{"formula": "Hf2Re", "sg": "Cmcm", "case": "(001) surface", "xc": "r2SCAN meta-GGA", "surface energy [J/m2]": 2.28}
{"formula": "(10-10) hexagonal Ru₂Ir₃B₃ surface", "sg": "P6₃/mmc, #194", "xc": "r2SCAN meta-GGA", "surface energy [J/m2]": 2.46}
{"formula": "(0001) rhombohedral ScGe₂Te₂ surface", "sg": "R-3m, #166", "xc": "DFT (PBEsol)", "surface energy [J/m2]": 0.06}
{"formula": "Co3Ir2Ga4Al2", "sg": "P-3m1", "case": "(01-12) surface, no spin", "xc": "DFT (PBEsol)", "surface energy [J/m2]": 1.78}
{"formula": "(001) tetragonal Mg₂Rh surface", "sg": "I4/mmm, #139", "xc": "r2SCAN+rVV10", "surface energy [J/m2]": 0.70}
{"formula": "Ta6NiOs", "sg": "Pm-3", "case": "(201) surface, no spin", "xc": "r2SCAN meta-GGA", "surface energy [J/m2]": 3.01}
{"formula": "(110) cubic LiHfAl₂ surface", "sg": "Fm-3m, #225", "xc": "DFT (PBEsol)", "surface energy [J/m2]": 1.29}
{"formula": "SnSe2", "sg": "P-1", "case": "(010) surface", "xc": "r2SCAN+rVV10", "surface energy [J/m2]": 0.17}
{"formula": "(001) tetragonal Ca₉Ru₂O₉ surface", "sg": "I4/mmm, #139", "xc": "r2SCAN meta-GGA", "surface energy [J/m2]": 0.75}
{"formula": "(100) tetragonal Ba₄Sb₂Te surface", "sg": "I-42d, #122", "xc": "r2SCAN meta-GGA", "surface energy [J/m2]": 0.49}
{"formula": "(100) monoclinic MgZnSnIrSbO₈ surface", "sg": "P2, #3", "xc": "r2SCAN meta-GGA", "surface energy [J/m2]": 0.61}
{"formula": "(101) tetragonal Zr₅In₁₂Sn₃ surface", "sg": "I4/m, #87", "xc": "DFT-LDA", "surface energy [J/m2]": 1.19}
{"formula": "(001) orthorhombic Zr₆AgAu₂ surface", "sg": "Fmmm, #69", "xc": "DFT (PBEsol)", "surface energy [J/m2]": 1.59}
{"formula": "(010) orthorhombic Ti₇Cd₂Ga₂B₈ surface", "sg": "Pmn2₁, #31", "xc": "r2SCAN meta-GGA", "surface energy [J/m2]": 0.69}
{"formula": "(11-1) monoclinic Cs₂AuH₂ surface", "sg": "P2₁/m, #11", "xc": "r2SCAN+rVV10", "remark": "perhaps lowered by a distortion", "surface energy [J/m2]": 0.22}
{"formula": "Sr(NO3)2", "sg": "Pa-3", "case": "(111) surface", "xc": "r2SCAN meta-GGA", "surface energy [J/m2]": 0.26}
{"formula": "Zr2TiN4", "sg": "Pnma", "case": "(100) surface", "xc": "r2SCAN meta-GGA", "surface energy [J/m2]": 1.51}
{"formula": "(0001) trigonal Ge₃Si₅ surface", "sg": "P-3m1, #164", "xc": "r2SCAN+rVV10", "surface energy [J/m2]": 1.42}
{"formula": "Na5WSbSe8", "sg": "Fdd2", "case": "(110) surface", "xc": "r2SCAN+rVV10", "surface energy [J/m2]": 0.28}
{"formula": "KTiW3Si8N16", "sg": "P-6m2", "case": "(0001) surface", "xc": "r2SCAN meta-GGA", "surface energy [J/m2]": 0.28}
{"formula": "ThAl3", "sg": "P63/mmc", "case": "(0001) surface", "xc": "r2SCAN meta-GGA", "surface energy [J/m2]": 1.31}
{"formula": "(110) tetragonal Hf₂Pt₂SnGe surface", "sg": "P-4m2, #115", "xc": "r2SCAN+rVV10", "surface energy [J/m2]": 2.25}
{"formula": "(11-20) 4H-SiC surface", "xc": "r2SCAN meta-GGA", "surface energy [J/m2]": 3.04, "experiment": "SiC (phase not stated): mean surface energy 2.8 J/m² (ceramic)"}
{"formula": "Al2GeO5", "sg": "P-1", "case": "(21-4) surface", "xc": "r2SCAN meta-GGA", "surface energy [J/m2]": 1.70}
{"formula": "(012) orthorhombic In₂WO₆ surface", "sg": "P2₁2₁2₁, #19", "xc": "r2SCAN meta-GGA", "surface energy [J/m2]": 1.19}
{"formula": "(010) monoclinic RbNaGe₂O₅ surface", "sg": "P2₁/c, #14", "xc": "r2SCAN meta-GGA", "surface energy [J/m2]": 0.45}
{"formula": "(11-26) rhombohedral Sc₃Ni₇B₂ surface", "sg": "R-3m, #166", "case": "nonmagnetic calculation", "xc": "r2SCAN meta-GGA", "surface energy [J/m2]": 2.10}
{"formula": "(0001) trigonal Y₂ZrO₄F₂ surface", "sg": "P-3m1, #164", "xc": "r2SCAN+rVV10", "surface energy [J/m2]": 0.59}
{"formula": "(100) monoclinic PdTi₇Ge₁₆O₄₈ surface", "sg": "P2, #3", "xc": "r2SCAN meta-GGA", "surface energy [J/m2]": 0.67}
{"formula": "(21-30) hexagonal U₂Co₃Be surface", "sg": "P6₃/mmc, #194", "case": "nonmagnetic calculation", "xc": "DFT (PBEsol)", "surface energy [J/m2]": 2.78}
{"formula": "(10-11) rhombohedral Ca₇Nb₂O₁₂ surface", "sg": "R32, #155", "xc": "r2SCAN meta-GGA", "remark": "perhaps lowered by a distortion", "surface energy [J/m2]": 1.25}
{"formula": "(010) orthorhombic K₃WS₄ surface", "sg": "Pnma, #62", "xc": "r2SCAN meta-GGA", "surface energy [J/m2]": 0.24}